First-principles data

* copper (Cu) (#225), cleavage along a (100) plane doped with Zr at Cu sites, 1 Zr per 4 primitive in-plane unit cells (planar density 3.92 × 10¹⁴ cm⁻²), electrically neutral cell, fracture plane between layers initially 1.79 Å apart: r²SCAN (remark: this method missed its lab check) change in relaxed work of separation per Zr atom (bulk-to-surface segregation energy, negative if embrittling) -0.57 eV, relative change in relaxed work of separation with respect to the pure crystal -10.3 %